Computed values

In3P2As [Imm2], (100) surface, 4.2 Å film by DFT-PBE (remark: doubtful: it includes the strain energy of another functional's geometry) => E<sub>surf</sub> 0.46 J/m2
NaInS<sub>2</sub>(11-20) slab [#166], film thickness 7.6 Å by DFT-PBE (remark: doubtful: it includes the strain energy of another functional's geometry) => E<sub>surf</sub> 0.39 J/m2
Ti<sub>3</sub>MoCo<sub>2</sub>(110) slab [#42], film thickness 4.3 Å by DFT (LDA) (remark: doubtful: it includes the strain energy of another functional's geometry) => E<sub>surf</sub> 2.51 J/m2
ScInAlN<sub>3</sub>(11-20) slab [#156], film thickness 9.4 Å by DFT-PBE => E<sub>surf</sub> 1.83 J/m2
ScAl<sub>2</sub>P<sub>3</sub>(11-20) slab [#187], film thickness 7.3 Å by DFT-PBEsol (remark: doubtful: it includes the strain energy of another functional's geometry) => E<sub>surf</sub> 1.16 J/m2
Zn<sub>2</sub>SSe(11-20) slab [#160], film thickness 4.0 Å by WC (remark: doubtful: it includes the strain energy of another functional's geometry) => E<sub>surf</sub> 0.43 J/m2
LaSO(110) slab [#64], film thickness 13.4 Å by SevenNet-0 (machine-learned potential) => E<sub>surf</sub> 0.72 J/m2
Cd<sub>2</sub>Zn<sub>3</sub>S<sub>4</sub>Se(11-20) slab [#160], film thickness 5.9 Å by DFT (LDA) (remark: doubtful: it includes the strain energy of another functional's geometry) => E<sub>surf</sub> 0.56 J/m2
K4NaCl5 [I4/m], (001) surface, 12.3 Å film by PBE+D3 (remark: doubtful: it includes the strain energy of another functional's geometry) => E<sub>surf</sub> 0.23 J/m2
Ca<sub>2</sub>Zn<sub>2</sub>S<sub>3</sub>Se(11-20) slab [#156], film thickness 4.2 Å by CHGNet 0.3.0 (machine-learned potential) => E<sub>surf</sub> 0.16 J/m2
O3-LCO(11-20) slab, film thickness 7.1 Å by CHGNet 0.3.0+D3(BJ) (machine-learned potential) => E<sub>surf</sub> 1.28 J/m2
BaGe4Rh4Sr(010) surface [C2/m, no. 12], 8.4 Å thick film by DFT-PBEsol => E<sub>surf</sub> 1.33 J/m2
C<sub>4</sub>Si(10-11) slab [#166], film thickness 9.5 Å by DFT-PBE (remark: doubtful: it includes the strain energy of another functional's geometry) => E<sub>surf</sub> 2.09 J/m2
MgSiO3 [C2/m], (100) surface, 15.6 Å film by MACE-MPA-0+D3(BJ) (machine-learned potential) => E<sub>surf</sub> 1.24 J/m2
Fe2CoNi [P4/mmm], (110) surface, 8.1 Å film by PW91 (remark: doubtful: it includes the strain energy of another functional's geometry) => E<sub>surf</sub> 1.84 J/m2
In2NP [P3m1], (11-20) surface, 7.8 Å film by PBE+D3(BJ) (remark: doubtful: it includes the strain energy of another functional's geometry) => E<sub>surf</sub> 0.62 J/m2